First-principles data

Q: What does PET-OMat-S (machine-learned potential) give for Ti2NbSn (Ama2)?
A: The heat of formation is -0.27 eV/atom.

Task: estimate the optB88-vdW result for neutral v_Pd in MgRhPdGa (F4̄3m) (32-site supercell).
Answer: DOS near EF (about ±0.4 eV) 0.364 states/eV per atom

Q: What does HSE06+D3 give for a 2D sheet of nickel dioxide (P6₃mc) (layer count 2)?
A: The calculated smallest direct gap is 3.003 eV.

Task: estimate the r²SCAN result for a neutral Ge interstitial in La5Ge2Sb (Fmmm) (32-atom cell).
Answer: displacement d_max of the most displaced host atom 0.770 angstrom

Task: estimate the LDA result for the (1 1 0) MgZrNi₂ surface (Fm3̄m) (6.6 Å thick film).
Answer: workfunction 4.12 eV

Task: estimate the HSE06 result for a thin film exposing the (100) face of FePt₂Ni₈ (thickness ≈ 12 Å, indices referred to the ordered cell).
Answer: DOS near EF (about ±0.2 eV) 0.234 states/eV per atom, electron spin polarization in an energy window around EF 1.70 % and largest local spin magnetic moment μ_spin 3.426 μB

Task: estimate the MACE-MPA-0 (machine-learned potential) result for N substituting for O (site 1 of 2) in Ba2SrO3 (Fddd) (1 in 12).
Answer: energy of substitution 5.09 eV

Task: estimate the vdW-DF result for P substituting for Te in BaLaTe2 (R-3m) (1 in 14).
Answer: DOS near EF (about ±0.4 eV) 0.742 states/eV per atom